{"formula": "niobium fluoride Nb₂F₅", "sg": "Im3̄m", "case": "neutral vacancy on the fluorine sublattice (V_F) (site 2 of 2), 42-atom cell", "xc": "r²SCAN", "remark": "doubtful: the average over energy may be far from the value at the Fermi level itself, and can even change the other way", "density of electronic states g(E) within roughly 0.4 eV on either side of the Fermi level [states/eV per atom]": 0.164}
{"formula": "Hg2Zn5S6Te", "sg": "R3m", "case": "neutral S vacancy (site 5 of 6), 42-atom cell, from the pure elements", "xc": "HSE06", "remark": "doubtful: it includes the strain energy of another functional's geometry", "formation enthalpy [eV]": 4.0}
{"formula": "Cd₂HgSe₂Te(010)", "sg": "Cm", "case": "11.0 Å film", "xc": "HISS", "computed band-gap energy [eV]": 2.0}
{"formula": "K2Na2ThO4", "sg": "C2/m", "case": "Rb substituting for K, 1 in 6", "xc": "HSE06", "computed largest gap near EF [eV]": 3.318, "computed energy of the lowest unoccupied state relative to the highest occupied state [eV]": 3.318}
{"formula": "Ir₂NiCu₂Al₅ intermetallic", "sg": "Amm2", "case": "(010) surface, 4.2 Å film", "xc": "HSE06", "computed band-gap energy [eV]": 0.0}
{"formula": "Ag5Cu", "sg": "P4/mmm", "case": "(110) surface, 8.1 Å film", "xc": "HSE06", "computed band-gap energy [eV]": 0.0}
{"formula": "SnGe₃SeTe₃", "sg": "Cm", "case": "bismuth-on-germanium substitution (Bi_Ge) (site 3 of 3), 1 in 18", "xc": "vdW-DF2", "remark": "doubtful: it includes the strain energy of another functional's geometry", "substitutional energy [eV]": 0.5}
{"formula": "MoPt₂ intermetallic", "case": "thin (001)-oriented layer, about 12 Å thick, with Au for the outermost Pt", "xc": "r²SCAN", "work function Φ [eV]": 5.2}
{"formula": "MgY₃Ir₂ intermetallic", "sg": "P4/mmm", "xc": "HSE03", "density of electronic states g(E) within roughly 0.2 eV on either side of the Fermi level [states/eV per atom]": 0.511}
{"formula": "HfGeO4", "sg": "I41/a", "case": "As substituting for Ge, 12.5% As", "xc": "r²SCAN", "total spin moment ms of the cell [Bohr magnetons]": 1, "largest atomic spin magnetic moment [Bohr magnetons]": 0.186}
{"formula": "RuPt₄Pd intermetallic", "sg": "P4/mmm", "case": "neutral palladium-on-ruthenium antisite defect (Pd_Ru), 54-atom cell, from the pure elements", "xc": "HSE06", "remark": "doubtful: it includes the strain energy of another functional's geometry", "formation enthalpy [eV]": 0.1}
{"formula": "fluorite-type platinum dialuminide", "case": "indium-on-platinum substitution (In_Pt), 1 in 16", "xc": "HSE06", "remark": "doubtful", "substitutional energy [eV]": 3.2}
{"formula": "wurtzite-derived zinc silicon nitride", "case": "nickel-on-zinc substitution (Ni_Zn), 1 in 8", "xc": "HSE06", "lattice constant a [Å]": 5.226, "lattice constant b [Å]": 6.290, "c [Å]": 5.005, "average distance from the impurity site to the 4 nearest atoms [Å]": 2.043, "atomic volume change ΔΩ/Ω0 [%]": -0.124}
{"formula": "WSTe", "sg": "P1", "case": "antimony-on-tellurium substitution (Sb_Te) (site 1 of 4), 1 in 8", "xc": "r²SCAN+rVV10", "lattice constant a [Å]": 3.352, "lattice constant b [Å]": 5.788, "c [Å]": 13.88, "average distance from the impurity site to the 3 nearest atoms [Å]": 2.764, "atomic volume change ΔΩ/Ω0 [%]": -0.792}
{"formula": "tin hafnium selenide SnHfSe₃", "sg": "P2₁/m", "xc": "r²SCAN+rVV10", "average volume per atom [Å³/atom]": 27}
{"formula": "Sc₄Ir₂Au intermetallic", "sg": "R3̄m", "case": "zinc-on-gold substitution (Zn_Au), 1 in 4", "xc": "r²SCAN", "lattice constant a [Å]": 4.589, "c [Å]": 22.09, "average distance from the impurity site to the 14 nearest atoms [Å]": 2.994, "atomic volume change ΔΩ/Ω0 [%]": -0.273}
{"formula": "potassium manganese chloride (KMnCl₃)", "sg": "I4/mcm", "xc": "PBEsol", "largest atomic spin magnetic moment [Bohr magnetons]": 4.303, "measured": "KMnCl3 (β, Pnma): ordered moment 3.78 μB (for Mn, spiral magnetic structure)"}
{"formula": "Sr₈Sb₅Te", "sg": "I4̄", "case": "neutral vacancy on the antimony sublattice (V_Sb) (site 2 of 2), 28-atom cell", "xc": "PBEsol", "density of electronic states g(E) within roughly 0.4 eV on either side of the Fermi level [states/eV per atom]": 0.109}
{"formula": "Ru₃Co₃Cu₂ intermetallic", "sg": "Pmm2", "xc": "HSE06", "magnetization M [μB per atom]": 1.2}
{"formula": "LaFeGe3", "sg": "I4mm", "case": "(100) surface, 8.6 Å film", "xc": "r²SCAN", "remark": "doubtful", "work function Φ [eV]": 3.8}
{"formula": "manganese (Mn)", "sg": "R3̄m", "case": "(0001) surface, 9.9 Å film", "xc": "optPBE-vdW", "computed band-gap energy [eV]": 0.0, "measured": "bulk Mn (phase not stated): band gap 0 eV (a metal, no gap)"}
{"formula": "magnesium zirconium antimonide MgZrSb", "sg": "I4/mmm", "case": "(001) surface, 14.7 Å film", "xc": "HSE06", "density of electronic states g(E) within roughly 0.2 eV on either side of the Fermi level [states/eV per atom]": 0.461}
{"formula": "CaPb intermetallic", "sg": "P4/mmm", "case": "(110) surface, 15.1 Å film", "xc": "LDA", "work function Φ [eV]": 3.2}
{"formula": "SrAu₂Al₂ intermetallic", "sg": "I4/mmm", "case": "(100) surface, 8.6 Å film", "xc": "MACE-MPA-0 (machine-learned potential)", "E_surf [J m-2]": 0.9}
{"formula": "La3RuIn", "sg": "P63/mmc", "case": "(10-10) surface, 19.5 Å film", "xc": "HSE06", "work function Φ [eV]": 3.0}
{"formula": "barium tin germanide BaSn₂Ge", "sg": "I4̄2m", "xc": "r²SCAN+SOC", "remark": "doubtful: it includes the strain energy of another functional's geometry", "ΔHf [eV/atom]": -0.4}
{"formula": "scandium indium aluminum nitride Sc₃In₂AlN₆", "sg": "Amm2", "case": "lead-on-indium substitution (Pb_In) (site 2 of 2), 25% Pb", "xc": "PBE0", "computed largest gap near EF [eV]": 1.570, "computed energy of the lowest unoccupied state relative to the highest occupied state [eV]": 0.000}
{"formula": "TaAl", "sg": "P63/mmc", "case": "(10-10) surface, 12.6 Å film", "xc": "r²SCAN", "average distance from each atom to its closest neighbor [Å]": 2.811, "z_max − z_min of the slab's atomic positions [Å]": 11.40, "separation of the closest pair of atoms [Å]": 2.781}
{"formula": "titanium telluride Ti₃Te₅", "sg": "P1̄", "case": "neutral vacancy on the titanium sublattice (V_Ti) (site 3 of 4), 32-atom cell", "xc": "BEEF-vdW", "density of electronic states g(E) within roughly 0.4 eV on either side of the Fermi level [states/eV per atom]": 0.706}
{"formula": "MgAg₃Ga₃ intermetallic", "sg": "R3̄m", "case": "(112̄0) surface, 8.3 Å film", "xc": "HSE06", "remark": "doubtful: it includes the strain energy of another functional's geometry", "E_surf [J m-2]": 0.7}
{"formula": "YPd2Al3", "sg": "P6/mmm", "case": "Ni substituting for Al, 1 in 18", "xc": "PBEsol", "substitutional energy [eV]": 0.6}
{"formula": "Au₃Cu₁₂Zn₁₀Ag₂ intermetallic", "sg": "Fmm2", "case": "middle pair", "xc": "PBEsol", "density of electronic states g(E) within roughly 0.4 eV on either side of the Fermi level [states/eV per atom]": 0.303}